Simulation summary

We ran GLLB-SC on ZrSiC2 in Cm, No. 8 (remark: doubtful) and found that its average electron effective mass is 2.08 mₑ.

We ran PBEsol on ordered PbTi0.5Zr0.5O3 in Amm2, No. 38 (remark: doubtful) and found that its average electron effective mass is 0.46 mₑ.

When ZrNI (zirconium nitride iodide) in R-3m, No. 166 is calculated with r2SCAN+rVV10, the average electron effective mass is 0.84 mₑ.

When ordered AlAs0.5Sb0.5 in Ima2, No. 46 is calculated with PBEsol, the average electron effective mass is 0.12 mₑ.

When LiCa2LaTi4O12 in I4/mmm, No. 139 is calculated with AM05 (remark: doubtful), the average electron effective mass is 0.54 mₑ.

When LuYTa2O8 in P2 is calculated with PBE, the average electron effective mass is 2.35 mₑ.

When BaTi2SnO6 in Fm-3m is calculated with PBE+U (remark: doubtful), the average electron effective mass is 0.72 mₑ.

When ordered BaZr0.5Ti0.5O3 in Fm-3m, No. 225 (uniaxial strain ∥ [110]: +0.5%) is calculated with r2SCAN, the average electron effective mass is 0.67 mₑ.

We ran LDA on ordered Si0.5Ge2.5N4 in Pm, No. 6 (+1.5% biaxial strain in (001), no Poisson relaxation) and found that its average electron effective mass is 0.30 mₑ.

We ran r2SCAN on ordered Zr0.25Ti0.75O2 in P2, No. 3 (uniaxial strain ∥ [001]: +1.6%) (remark: doubtful) and found that its average electron effective mass is 3.90 mₑ.

We ran LDA on PbCl2 (lead chloride) in P42/mnm, No. 136 and found that its average electron effective mass is 0.59 mₑ.

We ran PBEsol+D3(BJ) on a sheet of MgH2O2 and found that its average electron effective mass is 0.62 mₑ.

We ran PBE on HgNCl in P21/c, No. 14 (under 4 GPa pressure) and found that its average electron effective mass is 0.45 mₑ.

When CdCl2 (cadmium chloride) in R-3m, No. 166 is calculated with PBE+D3, the average electron effective mass is 0.38 mₑ.

We ran PBEsol on HfSi5C6 in P3m1, No. 156 and found that its average electron effective mass is 0.94 mₑ.

When TiRuO3 in R3c, No. 161 is calculated with r2SCAN, the average electron effective mass is 1.44 mₑ.

We ran PBEsol on ordered Si2.5Ge0.5N4 in Pm, No. 6 (uniaxial strain ∥ [010]: -1.2%) and found that its average electron effective mass is 0.75 mₑ.

We ran LAK on alpha-magnesium sulfate (biaxial ε∥ = -1%, (001) plane) and found that its average electron effective mass is 0.48 mₑ.

When SrZn2P2 in P-3m1, No. 164 (shear strain of +1.5% between the [11-20] and [0001] directions) is calculated with PBEsol (remark: doubtful), the average electron effective mass is 0.32 mₑ.

When ZrSn3S8 in R-3m (+1.5% biaxial strain in the (0001) plane) is calculated with PBE, the average electron effective mass is 0.17 mₑ.

When HfZr2SiO8 in I-4 is calculated with PBE, the average electron effective mass is 2.97 mₑ.

We ran r2SCAN+rVV10 on willemite-II silicon nitride in I-43d, No. 220 (biaxial ε∥ = +3%, (001) plane) (remark: doubtful) and found that its average electron effective mass is 0.53 mₑ. In experiments on Si3N4 (amorphous), the electron mass is 0.5 m_e (film, approximate value).

We ran PBEsol on HgZn2S3 in P3m1 (+1% biaxial strain in the (0001) plane, other dimensions held) and found that its average electron effective mass is 0.09 mₑ.

We ran mBJ on ordered Sn1.5Ge1.5N4 in Pm, No. 6 (biaxial ε∥ = -2.25%, (001) plane) and found that its average electron effective mass is 0.26 mₑ.